Calculated properties

We ran B2GP-PLYP-D3(BJ)//ωB97X-D3(BJ) on SnH₃–N(SiMe3)2 bond cleavage in gaseous SnH₃[N(SiMe3)2], releasing N(SiMe3)2 (hmds: bis(trimethylsilyl)amido) (remark: not checked against measurements) and found that its BDE(0 K) is 3.57 eV.